Computed values

When the band of the antisymmetric N-H stretch of weakly hydrogen-bonded NH2 bonded to Hf and Si (the lower in wavenumber of 2 such; one mode per cell) at the reacting site before the step N-HfCl(NH2)2* + NH3 → N-Hf(NH2)3* + HCl (earlier: HfCl4 binds at N-H and loses Cl as HCl, then NH3 replaces the grafted group's Cl with NH2, releasing HCl (twice)) on (0001)-oriented β-Si3N4 with 6.0 NH2 and 6.0 NH surface species per nm² (lateral cell size 1.5 nm²) is calculated with r2SCAN+rVV10 (remark: such values missed their lab check in r2SCAN+rVV10; rough for a hydrogen-bonded group), the anharmonic wavenumber (Morse estimate) is 3361 cm-1.
When the band of the O-H stretch of weakly hydrogen-bonded OH bonded to two Hf (one mode per cell) at the reacting site before the step O-H* + O-HfCl3* → (O)2HfCl2* + HCl (earlier: HfCl4 binds at O-H and loses Cl as HCl; one surface proton had also moved) on hydroxylated (001) surface of monoclinic HfO2 with 7.6 bridging OH groups per nm² (lateral cell size 1.1 nm²) is calculated with r2SCAN+rVV10 (remark: such values missed their lab check in r2SCAN+rVV10; rough for a hydrogen-bonded group), the anharmonic wavenumber (Morse estimate) is 3533 cm-1.
We ran r2SCAN+rVV10 on the band of the O-H stretch of hydrogen-bonded OH bonded to Si (one mode per cell) at the reacting site before the step O-MoCl4* + N2H4 → O-MoCl3(NHNH2)* + HCl (earlier: MoCl5 binds at O-H and loses Cl as HCl) on α-cristobalite SiO2(101) with a single-silanol density of 4.9 nm⁻² (lateral cell size 1.6 nm²) (remark: such values missed their lab check in r2SCAN+rVV10; rough for a hydrogen-bonded group) and found that its anharmonic wavenumber (Morse estimate) is 3418 cm-1.
When the band of the free S-H stretch of hydrogen-bonded SH2 bonded to Zn (mixed with the S-H stretch of SH bonded to Zn; one mode per cell) on zincblende ZnS(110) surface with one H2S adsorbed per surface Zn atom and 1/3 of the molecules dissociated to SH + H (lateral cell size 1.2 nm²) is calculated with r2SCAN+rVV10 (remark: rough for a hydrogen-bonded group), the anharmonic wavenumber (Morse estimate) is 2539 cm-1.